Simulation summary

| formula | space group | method | result |
|---|---|---|---|
| CuAsTe | Pnma | r2SCAN | Cu–As nearest-neighbor distance 2.35 Å; Cu–Te nearest-neighbor distance 2.54 Å |
| Cs2NaCrI6 | P-3m1 | r2SCAN+U+rVV10 shifted to the HSE06 gap | calculated absorption onset energy minus bandgap 0.33 eV; absorption threshold for vertical transitions at α = 10 μm⁻¹ 2.40 eV; direct optical absorption coefficient α at λ = 589 nm 0.017 per μm; ideal solar conversion efficiency of a 0.5 micron thick PV cell without phonon-assisted absorption 14.6 % |
| BaSrSi2 | Pmc2_1 | r2SCAN | absolute value of eQV_zz/h at the strontium nucleus 42.1 MHz; highest zero-field quadrupole resonance frequency of the Sr nuclei 6.99 MHz |
| La2Ir4ZnAs3 | P-4m2 | r2SCAN | lanthanum 5d occupation number per atom 2.3; centre of gravity of the occupied La 5d states with respect to the Fermi energy -3.17 eV; lanthanum 4f occupation number per atom 0.2; centre of gravity of the occupied La 4f states with respect to the Fermi energy -2.12 eV; iridium 5d occupation number per atom 8.0; centre of gravity of the occupied Ir 5d states with respect to the Fermi energy -3.20 eV |